r2SCAN run on MoFe2Al in I4/mmm, neutral Al-on-Mo antisite defect (AlMo), 32-atom cell, from the pure elements finished: E_f = -0.26 eV
LDA run on VMoN2 in P-6m2, neutral N interstitial (N_i), 32-atom cell, from the pure elements (remark: doubtful: it includes the strain energy of another functional's geometry) finished: E_f = 2.28 eV
MACE-MPA-0 (machine-learned potential) run on strontium titanium oxide in P4mm, neutral Sr monovacancy (VSr), 40-atom cell, from the pure elements finished: E_f = 7.71 eV
PET-OMAD-S (machine-learned potential) run on CaMg2 in P63/mmc, neutral Ca monovacancy (VCa), 36-atom cell, Mg-rich finished: E_f = 1.23 eV
PBE run on ScGaAl2P4 in P4/mmm, neutral Ga monovacancy (VGa), under +3% of biaxial strain in the (001) plane, 32-atom cell, from the pure elements (remark: doubtful: it includes the strain energy of another functional's geometry) finished: E_f = 2.11 eV
r2SCAN run on fluorite-type purple gold, neutral Al monovacancy (VAl), 24-atom cell, Au-rich finished: E_f = 1.10 eV
r2SCAN run on ordered MgS0.25Se0.5Te0.25 in Cm, neutral S monovacancy (VS), 32-atom cell, from the pure elements finished: E_f = 4.78 eV
PBEsol+D3 run on SnGeSSe3 in Pm, neutral Se vacancy (site 2 of 6), 24-atom cell, from the pure elements (remark: doubtful: it includes the strain energy of another functional's geometry) finished: E_f = 1.40 eV
BLYP run on YPt2Si2 in P4/nmm, neutral Pt monovacancy (VPt) (5-fold site), 30-atom cell, from the pure elements (remark: doubtful: it includes the strain energy of another functional's geometry) finished: E_f = 1.71 eV
r2SCAN run on SrAl2Si2 in P-3m1, neutral Sr interstitial (Sr_i), 45-atom cell, from the pure elements (remark: doubtful: it includes the strain energy of another functional's geometry) finished: E_f = 1.68 eV
MS2 run on Ga2CO in P3m1, neutral C vacancy, 36-atom cell, from the pure elements (remark: doubtful: it includes the strain energy of another functional's geometry) finished: E_f = -0.48 eV
optB86b-vdW run on CSi3 in R3m, neutral Si monovacancy (VSi) (next to 3 C), 28-atom cell, Si-rich (remark: doubtful: it includes the strain energy of another functional's geometry) finished: E_f = -1.76 eV